Computed values

[HSE06-D3(BJ)//r2SCAN+rVV10] m-ZrO2(-111) hydroxylated with 4.5 bridging OH nm⁻², HfCl4 adsorbed on a full inhibitor layer of butanethiol (bound by BuSH + OH* → C4H9S* + H2O; 3.0 per nm²), supercell area of 1.33 nm² (remark: not checked against measurements): molecular adsorption energy (negative if bound) = -2.98 eV
[harmonic transition-state theory on RPBE//rev-vdW-DF2] the reaction BHI* → BI* + H* on Mo(110) (remark: the barrier may be far too high, as the path may not begin at the reactant's lowest pose; only an estimate, as no saddle converged): log10 of the forward rate constant in s⁻¹ (200 °C) = 9.3, log10 of the forward rate constant in s⁻¹ (300 °C) = 9.9, log10 of the forward rate constant in s⁻¹ (400 °C) = 10.4, log10 of the backward rate constant in s⁻¹ (300 °C, per site at unit coverages) = 9.3
[r2SCAN+rVV10] Si(100)-(2×1), with one H on each dimer atom, C atom (in C10H14IrO4; bonded to H and 2 C; one of 2 alike) of the adsorbed product of the step Si-H* + Ir(acac)3 → Si-Ir(acac)2* + Hacac, coverage 0.85 per nm² (remark: the product may have lower forms): bond length C-H = 1.08 Å, bond length C-C = 1.40 Å, height above the adsorbate-free surface's top heavy atom = 3.2 Å
[r²SCAN] (-212) twin grain boundary in monoclinic HfO2 (remark: may depend on the cell's size): radius of the largest interstitial hole, to the nearest nucleus = 2.26 Å
[LC-ωPBE-D3(BJ)/SMD//B3LYP-D4] the aqueous cleavage of the Si-N bond of Si(NH2)3-NH2 (a cluster model of silicon nitride) by water (helped by acetic acid), 3 further explicit waters, etchant at 1 mol/L, associative path (remark: this method missed its lab check): Gibbs energy of the reactant complex relative to the separated reactants (25 °C) = -6.6 kJ/mol, Gibbs energy of the first transition state relative to the separated reactants (Si-O forms, 25 °C) = 17.7 kJ/mol, Gibbs energy of the first intermediate relative to the separated reactants (adduct, 25 °C) = -13.9 kJ/mol, Gibbs energy of the second intermediate relative to the separated reactants (adduct, 25 °C) = -18.7 kJ/mol, Gibbs energy of the third intermediate relative to the separated reactants (adduct, 25 °C) = -26.4 kJ/mol, Gibbs energy of the third transition state relative to the separated reactants (H transfer, 25 °C) = -13.5 kJ/mol
[RPBE on r2SCAN+rVV10 geometries] (001)-oriented polar orthorhombic HfO2 (space group Pca2_1) between short-circuited boron-terminated TiB2(0001) electrodes, 8 cation monolayers, single-domain state, abrupt contacts to AlB2-type TiB2 strained onto the film, P defined relative to centrosymmetric cubic fluorite (remark: not checked against measurements): out-of-plane electric field in the film (negative if it opposes the polarization) = 2.8 MV/cm
[HSE06//r2SCAN+rVV10] hydroxylated rutile SnO2(110), with 4.7 terminal OH and 4.7 bridging OH per nm², after replacing 7.0 OH per nm² by F, reaction OH(surface) + 1/2 F2(g) → F(surface) + 1/2 O2(g) + 1/2 H2(g), cell area 1.29 nm² (remark: not checked against measurements; sensitive to the slab's thickness): mean reaction energy (from zero up to this coverage) = -0.40 eV
[PBEsol ΔSCF on HSE06 geometries] amorphous Al2O3 on amorphous InGaZnO4, In atom (bonded to 4 O at 2.08 to 2.16 Å and 1 F at 2.30 Å; bonded to the added F; 0.6 Å into the amorphous Al2O3 from the interface) at an O vacancy with added F (charge +1; 2.3 Å into the amorphous Al2O3 from the interface) in a stack (remark: atoms' shifts narrowly missed their lab check; one small model of the interface; the band offset between the layers probably has the wrong sign): core-level In 3d binding-energy shift (relative to the mean line inside the amorphous InGaZnO4 without the defect) = 0.53 eV, initial-state part of the In 3d shift (relative to the mean line inside the amorphous InGaZnO4 without the defect) = 0.33 eV, final-state (screening) part of the In 3d shift (relative to the mean line inside the amorphous InGaZnO4 without the defect) = 0.20 eV
[scalar-relativistic r2SCAN] an isolated pair of neutral K and Hg atoms, lowest electronic state found, spin-unrestricted: expectation value of S² (1.3 Å apart) = 0.76, expectation value of S² (1.4 Å apart) = 0.76, expectation value of S² (1.5 Å apart) = 0.76, expectation value of S² (1.6 Å apart) = 0.76, expectation value of S² (1.8 Å apart) = 0.76, expectation value of S² (2 Å apart) = 0.75
[ωB97M-V without VV10//ωB97X-D3(BJ)] gaseous InF, name: indium monofluoride (remark: not checked against measurements): mean static electronic polarizability = 6.19 Å³
[r2SCAN+rVV10] H-terminated Ge(100)-(2×1) (one H per dimer atom), band of the C-H stretch of CH2 bonded to C and N (the higher in wavenumber of 2 such; one mode per cell) at the reacting site after the step Ge-H* + Hf(NEtMe)4 → Ge-Hf(NEtMe)3* + HNEtMe, simulation cell of 1.3 nm² (remark: the product may have lower forms): mean length of the stretching bonds = 1.096 Å, Cartesian force constant between the bond's two atoms (along the bond) = 28.9 eV/Å²
[GGA-PBEsol] Ruddlesden-Popper Sr5Ti4O13, (001) film at -3% biaxial strain, space group Ccce (remark: not checked against measurements): strain energy relative to the stress-free cell = 469.8 meV per formula unit, mean in-plane stress (positive if tensile) = -9.2 GPa
[r2SCAN+rVV10] organosilicate glass (SiCOH) with CH2 as a quarter of its bridges (modelled as Si32C16O48H32), reaction Si-O + H2O → Si-OH + H-O of one molecule with one Si-O bond, at one 1.62 Å bond picked for a low product, with the attacked Si bonded to 4 O, and the leaving O to 2 Si at an angle of 162° to the bond, at the transition state (remark: the glass is a bond-switching model): Bader charge of the attacked Si = 3.26 e, Bader charge of the leaving O = -1.55 e, Bader charge of the molecule's O = -1.38 e, Bader charge of the transferred H = 0.66 e
[r2SCAN+rVV10//rev-vdW-DF2] the reaction SiH3N(C(CH3)(NCH3))(CH3)* → Me-amd* + SiH3* on Ru/Si-terminated CsCl-type RuSi(110), Me-amd: N,N'-dimethylacetamidinate (remark: not checked against measurements): reaction energy (each species adsorbed separately) = -0.20 eV
[transition-state theory on r2SCAN+rVV10 (no better than guessing on published processes)] bare Si(100), with buckled dimers (p(2×2)) versus dried amorphous SiO2, with strained, exposed Si and 1.4 free OH per nm², initial uptake of SiH3Cl with no inhibitor, precursor pressure of 10 Pa (remark: this method missed its lab check on sticking probabilities; first steps on ideal surfaces, not a film's selectivity; one patch of a glass that a learned potential made; the limits are for a further step that takes 1 s or no time; the slab has a lower form; this approach missed its lab check on selectivity): lower limit of log10 of the uptake rate on bare Si over that on dried SiO2 (400 °C) = 1.5, lower limit of log10 of the uptake rate on bare Si over that on dried SiO2 (500 °C) = 1.3, lower limit of log10 of the uptake rate on bare Si over that on dried SiO2 (600 °C) = 0.7, upper limit of log10 of the uptake rate on bare Si over that on dried SiO2 (400 °C) = 3.8, upper limit of log10 of the uptake rate on bare Si over that on dried SiO2 (500 °C) = 3.3, upper limit of log10 of the uptake rate on bare Si over that on dried SiO2 (600 °C) = 2.5
[r²SCAN] L12 YPt3 [Pm-3m]: lattice constant a = 4.097 Å; vs experiment: a = 4.075 Å (ordered Cu3Au type)